Calculated properties

1. alpha-HgS: HSE06+D3 unit cell dimension c 9.617 Å, density 7.604 g/cm3, ⟨d$_{NN}$⟩ 2.366 Å, shortest Hg–neighbor distance in the first coordination shell 2.366 Å, maximum distance from Hg to its first-shell neighbors 2.366 Å; vs measured: a = 4.149, c = 9.495 Å (cinnabar, 298 K, X-ray diffraction), density 8.1 g/cm³ (trigonal, red, 293 K)